## bixbyite In₂O₃ (space group Ia3̄), O–Sn defect pair (Oᵢ–Sn_In), charge 0, spin 1/2, on the In site with 6 O at a mean 2.19 Å, about C1 symmetry, nucleus: In with 6 O at 2.12 to 2.28 Å, 2.53 Å from the atom with the most spin
HSE06 results
remark: this charge is never the stable one
e²Qq/h of ¹¹⁵In: 165 MHz
asymmetry of the EFG tensor: 0.84
∫(ρ↑ − ρ↓) dV over the atom's Voronoi cell: 0.003 electrons
PAW-sphere s spin population of the atom: -0.004 electrons
local p-channel spin population (PAW-sphere projection): -0.001 electrons
integrated d spin density inside the atomic PAW sphere: 0.004 electrons

## ZnGaInO₄ (space group P2/m), W–Mg defect pair (WIn–MgZn), Ga and Zn ordered in rows, charge +1, spin 1, on the In site with 6 O at a mean 2.19 Å, about C1 symmetry, nucleus: In with 6 O at 2.14 to 2.23 Å, 3.34 Å from the atom with the most spin
HSE06 results
remark: sensitive to the k-mesh
e²Qq/h of ¹¹⁵In: 155 MHz
asymmetry of the EFG tensor: 0.63
∫(ρ↑ − ρ↓) dV over the atom's Voronoi cell: 0.017 electrons
PAW-sphere s spin population of the atom: 0.016 electrons
local p-channel spin population (PAW-sphere projection): 0.005 electrons
integrated d spin density inside the atomic PAW sphere: 0.001 electrons